Compound & Case & Theory & Remark & Result \\
\hline
P_Ru at the RuAl(110)/α-quartz SiO$_2$(0001) coincidence interface with O-terminated SiO$_2$ & one solute atom per 1.26 nm², with SiO$_2$ strained 1.1% and -1% to fit a 10:6 surface-cell match at 0° rotation & DFT (PBEsol) & not checked against measurements; an idealized interface, with no sites tried inside the SiO2; the partner has distorted; the interface was relaxed in a higher electronic state & solute binding energy at the most stable site relative to a substitutional site in bulk RuAl, negative if bound -3.36 eV \\
Co substituting for Al at the Σ5 (210)[001] symmetric tilt grain boundary in RuAl with the CsCl structure & A = 1.19 nm² per solute & DFT (r2SCAN) & not checked against measurements & solute binding energy at the most stable site relative to a substitutional site in bulk RuAl, negative if bound -0.08 eV \\
P substituting for Ru at the coincidence interface of RuAl(110) with Ti-terminated TiN(111) & substituting on the most compressed Ru site, one solute atom per 1.64 nm², matched at 13:21 surface cells, rotated by 11.3°, TiN strained by 1.7% and -1.2% & DFT (r2SCAN) & not checked against measurements; an idealized interface, with no sites tried inside the TiN; a lower, rearranged form isn't counted & segregation energy from substitutional solution in the RuAl bulk (negative when the solute is bound) -0.21 eV \\
Ti substituting for Al at the coincidence interface of RuAl(110) with Si-terminated 3C-SiC(111) & substituting on the most open Al site, one solute atom per 1.64 nm², matched at 13:20 surface cells, rotated by 16.1°, SiC strained by 0.8% and -1.3% & DFT (r2SCAN) & not checked against measurements; an idealized interface, with no sites tried inside the SiC; the host has moments that may be an artifact & segregation energy from substitutional solution in the RuAl bulk (negative when the solute is bound) 0.23 eV \\